DFT results

- amorphous In-Ga-Zn-O (In:Ga:Zn = 3:2:1), O atom (bonded to 3 Ga; 3.87 Å from the defect) at interstitial H (charge -1; as a hydroxyl; nearest metals Ga at 2.3 Å, Zn at 2.5 Å, Ga at 2.6 Å, In at 2.8 Å and In at 2.8 Å): r2SCAN (remark: such values missed their lab check; a learned potential made the glass; metals trap two of the electrons, and in HSE06 such forms are almost never as stable as charge +1; includes a lasting rearrangement of the glass) quadrupole coupling C_Q of ¹⁷O 4.64 MHz, field-gradient asymmetry η 0.46
- clean Cu(111), MoCl5 adsorbed on a full inhibitor layer of butanethiol (bound by BuSH → C4H9S* + ½ H2; 6.1 per nm²), less one molecule per cell,, 1.48 nm² cell: transition-state theory on rev-vdW-DF2//r2SCAN+rVV10 (remark: not checked against measurements; each molecule is taken to wait as the bound ion; it binds more strongly between the inhibitors; the adsorbed precursor is ionized, so this holds only at about one per cell; with estimated vibrations) Arrhenius activation energy of molecular desorption (400 °C) 1.23 eV, log10 of the rate constant of molecular desorption in s⁻¹ (250 °C) 4.9, log10 of the rate constant of molecular desorption in s⁻¹ (400 °C) 7.6, log10 of the rate constant of molecular desorption in s⁻¹ (550 °C) 9.3
- clean strained Si(001)-(2×1), ε∥ = −1.5%, reaction AsH3(g) → AsH2* + H* (dissociative adsorption) at the two atoms of one dimer (bare Si and bare Si), 2.29 nm² cell: r2SCAN+rVV10 length of the new As-Si bond in the product 2.38 Å, length of the new H-Si bond in the product 1.49 Å
- C2H2 adsorbed on Si-terminated Mo3Si(110): rev-vdW-DF2 (remark: this method missed its lab check on binding energies) harmonic free energy of adsorption at 10 Pa (200 °C) -1.05 eV, harmonic free energy of adsorption at 10 Pa (300 °C) -0.79 eV, harmonic free energy of adsorption at 10 Pa (400 °C) -0.53 eV